| Compound | Space group | Functional | Result |
|---|---|---|---|
| Ba4 Ir3 O10 | P2_1/c | r2SCAN meta-GGA | normalized volume derivative of the magnetic moment, (V/M)(dM/dV) 0.20; bulk modulus −V(∂P/∂V) 110 GPa |
| Ag3 Al1 Zn12 | P4/mmm | r2SCAN meta-GGA | CIE L* 94; a* coordinate in CIELAB color space 1; b* (CIELAB color) 5; chroma in the CIE L*a*b* colour space 5 |
| P3 Pt7 Sr2 Zn1 | I-4m2 | r2SCAN meta-GGA | ρλ along the worst axis 99.2 ×10⁻¹⁶ Ω m² |
| Ac1 Ag1 S2 | P2_1/c | r2SCAN meta-GGA | V/N 24.5 Å³ per atom |
| C20H32CoN6O12 | P-1 | r²SCAN+rVV10 | average Bader charge of N -0.58 e; average Bader charge of H 0.22 e; average Bader charge of Co 1.42 e; average Bader charge of C 0.30 e; average Bader charge of O -0.91 e |
| Cu1 Rb1 Se2 Zn1 | Cmme | r²SCAN+rVV10 | abs(CQ) for Cu 52.5 MHz; maximum copper nuclear quadrupole resonance (NQR) frequency 26.8 MHz; EFG Vzz (Zn) 1.26 ×10²¹ V/m²; Zn quadrupolar asymmetry parameter ηQ 0.81; abs(CQ) for Zn 3.73 MHz; maximum zinc nuclear quadrupole resonance (NQR) frequency 1.02 MHz |
| Fe5 Pt1 | Cmmm | r2SCAN meta-GGA | ε2^inter(0.5 eV) 55; ε2^inter(0.75 eV) 37; ε2^inter(1 eV) 27; ε2^inter(1.25 eV) 25; ε2^inter(1.5 eV) 23; ε2^inter(2 eV) 19 |
| Cu1 Hf1 Pd14 | P4/mmm | r2SCAN meta-GGA | ε2^inter(3 eV) 13; ε2^inter(5 eV) 6.5 |